First-principles data

InPt2La (Amm2, no. 38); r²SCAN; interband ε2 (3 eV) 16; interband ε2 (5 eV) 8.2
LaBa2S3 (C2/m, no. 12); r2SCAN+rVV10; interband ε2 (0.5 eV) 1.3; interband ε2 (0.75 eV) 0.57; interband ε2 (1 eV) 0.36; interband ε2 (1.25 eV) 0.25; interband ε2 (1.5 eV) 0.58; interband ε2 (2 eV) 0.80
SnAuLa (P63/mmc, no. 194); r²SCAN; interband ε2 (3 eV) 9.8; interband ε2 (5 eV) 8.9
Ni2PtZn2 (C2/m); r²SCAN; interband ε2 (3 eV) 11; interband ε2 (5 eV) 7.0
FeHf (Pm-3m, no. 221); r²SCAN; interband ε2 (0.5 eV) 42; interband ε2 (0.75 eV) 32; interband ε2 (1 eV) 30; interband ε2 (1.25 eV) 25; interband ε2 (1.5 eV) 23; interband ε2 (2 eV) 20
Ga5Zn3Ba2 (P-4m2, no. 115); r²SCAN; interband ε2 (3 eV) 15; interband ε2 (5 eV) 5.7
Hf2Si (P-62m); r²SCAN; interband ε2 (3 eV) 9.6; interband ε2 (5 eV) 8.4
Sc5NbN6 (C2/m); r²SCAN; interband ε2 (0.5 eV) 9.7; interband ε2 (0.75 eV) 3.0; interband ε2 (1 eV) 3.4; interband ε2 (1.25 eV) 2.4; interband ε2 (1.5 eV) 1.8; interband ε2 (2 eV) 1.5
Ir3TiMg2 (Cmmm, no. 65); r²SCAN; interband ε2 (0.5 eV) 28; interband ε2 (0.75 eV) 16; interband ε2 (1 eV) 12; interband ε2 (1.25 eV) 16; interband ε2 (1.5 eV) 24; interband ε2 (2 eV) 19
MgEr2Ge2 (P4/mbm, no. 127); r²SCAN; interband ε2 (3 eV) 15; interband ε2 (5 eV) 8.9
Al3Ga2Sc (C2/c, no. 15); r²SCAN; interband ε2 (3 eV) 21; interband ε2 (5 eV) 6.4
Zn2PtBaGe (I4mm, no. 107); r²SCAN; interband ε2 (3 eV) 10; interband ε2 (5 eV) 4.7
GaPt2Ti3 (P4/mmm, no. 123); r²SCAN; interband ε2 (0.5 eV) 44; interband ε2 (0.75 eV) 29; interband ε2 (1 eV) 32; interband ε2 (1.25 eV) 36; interband ε2 (1.5 eV) 33; interband ε2 (2 eV) 25
PtSrN (P4/mmm, no. 123); r²SCAN; interband ε2 (3 eV) 4.4; interband ε2 (5 eV) 4.3
SnGa2Au5La (P4/mmm, no. 123); r²SCAN; interband ε2 (0.5 eV) 73; interband ε2 (0.75 eV) 43; interband ε2 (1 eV) 33; interband ε2 (1.25 eV) 30; interband ε2 (1.5 eV) 18; interband ε2 (2 eV) 18
BiTb2O2 (I4/mmm, no. 139); r²SCAN; interband ε2 (0.5 eV) 10; interband ε2 (0.75 eV) 2.1; interband ε2 (1 eV) 0.83; interband ε2 (1.25 eV) 0.38; interband ε2 (1.5 eV) 0.21; interband ε2 (2 eV) 0.14
PtFe2Ta (I-4m2, no. 119); r²SCAN; interband ε2 (0.5 eV) 25; interband ε2 (0.75 eV) 28; interband ε2 (1 eV) 27; interband ε2 (1.25 eV) 23; interband ε2 (1.5 eV) 26; interband ε2 (2 eV) 25
Ir3Hf2Si (R-3m, no. 166); r²SCAN; interband ε2 (0.5 eV) 43; interband ε2 (0.75 eV) 45; interband ε2 (1 eV) 40; interband ε2 (1.25 eV) 31; interband ε2 (1.5 eV) 30; interband ε2 (2 eV) 18
Pb2Mg3Ba (C2/m, no. 12); r²SCAN; interband ε2 (3 eV) 17; interband ε2 (5 eV) 3.4
CoFe4SiB2 (I4/mcm, no. 140); r²SCAN; interband ε2 (0.5 eV) 72; interband ε2 (0.75 eV) 49; interband ε2 (1 eV) 30; interband ε2 (1.25 eV) 21; interband ε2 (1.5 eV) 18; interband ε2 (2 eV) 18
HgSbP (P3m1, no. 156); r2SCAN+rVV10; interband ε2 (0.5 eV) 50; interband ε2 (0.75 eV) 31; interband ε2 (1 eV) 24; interband ε2 (1.25 eV) 22; interband ε2 (1.5 eV) 24; interband ε2 (2 eV) 33
AuNi2Se4 (P-1, no. 2); r²SCAN; interband ε2 (3 eV) 5.4; interband ε2 (5 eV) 5.6
Pt2AsTe (R3m); r2SCAN+rVV10; interband ε2 (3 eV) 11; interband ε2 (5 eV) 6.2
AgPdIrLa2 (P4/nmm, no. 129); r²SCAN; interband ε2 (3 eV) 15; interband ε2 (5 eV) 8.0